Calculated properties

According to LAK, hexagonal tungsten carbide (under -3% of biaxial strain in the (0001) plane) has a DOS near E_F (about ±0.4 eV) of 0.109 states/eV per atom. At the DFT-PBE level, a neutral P vacancy in Nb4CoP (space group P4/mcc) (24-atom cell) shows a DOS near E_F (about ±0.4 eV) of 1.020 states/eV per atom. At the DFT-PBEsol level, the F_i^{0} defect in hexagonal PbHCl (space group P63/mmc) (24-atom cell) shows a DOS near E_F (about ±0.4 eV) of 0.125 states/eV per atom. At the DFT-PBE level, the Hf_Zr defect in rhombohedral Zr2CN (space group R-3m) (12.5% Hf) shows a DOS near E_F (about ±0.4 eV) of 0.255 states/eV per atom. At the DFT-PBEsol level, trigonal indium aluminum arsenide (InAlAs2) (space group P-3m1) (remark: doubtful) shows a DOS near E_F (about ±0.4 eV) of 0.391 states/eV per atom. At the DFT-r2SCAN level, the Ru_Ir defect (next to 3 Ga and 6 Th) in trigonal intermetallic ThIrGa (space group P31m) (1 in 9) shows a DOS near E_F (about ±0.4 eV) of 0.599 states/eV per atom. At the DFT (LDA) level, cubic intermetallic Ag4LiZn3 (space group Im-3m) shows a DOS near E_F (about ±0.4 eV) of 0.290 states/eV per atom. At the DFT-PBEsol level, the Va_Co^{0} defect in fluorite-type cobalt disilicide (24-atom cell) shows a DOS near E_F (about ±0.4 eV) of 0.355 states/eV per atom. According to DFT-PBEsol, ZrHfCN (space group I-4m2) has a DOS near E_F (about ±0.4 eV) of 0.226 states/eV per atom and an energy of mixing ΔE_mix (reference states: ZrHfN2 and ZrHfC2, both in space group P4/mmm) of -59.87 meV/atom. According to DFT (LDA), a neutral Mo interstitial in TiMoS2Se2 (space group P3m1) (24-atom cell) has a DOS near E_F (about ±0.4 eV) of 0.377 states/eV per atom. According to rev-vdW-DF2, the Sb_Si defect (site 1 of 4) in monoclinic titanium tantalum silicide (TiTaSi4) (space group C2) (1 in 20) has a DOS near E_F (about ±0.4 eV) of 0.449 states/eV per atom. According to DFT-r2SCAN, the C_P defect (next to 4 Mo and 2 W) in orthorhombic tantalum tungsten molybdenum phosphide (TaWMoP3) (space group Amm2) (16.7% C) has a DOS near E_F (about ±0.4 eV) of 0.363 states/eV per atom. At the DFT-r2SCAN level, the Va_Ni^{0} defect in L10 FeNi (32-atom cell) shows a DOS near E_F (about ±0.4 eV) of 0.634 states/eV per atom, a spin polarization near the Fermi level of -59.21 %, a total magnetic moment per cell of 56.49 Bohr magnetons and a largest single-site spin moment (m_max) of 2.993 Bohr magnetons. According to TPSS, HfZr2N3 (space group Immm) has a DOS near E_F (about ±0.4 eV) of 0.316 states/eV per atom. At the optB88-vdW level, the Al_Si defect (site 2 of 5) in trigonal platinum nickel silicide (Pt4NiSi5) (space group P3m1) (6.67% Al) shows a DOS near E_F (about ±0.4 eV) of 0.364 states/eV per atom. According to PBE+D3, monoclinic Ga4In2AsN5 (space group Cm) has a DOS near E_F (about ±0.4 eV) of 0.058 states/eV per atom.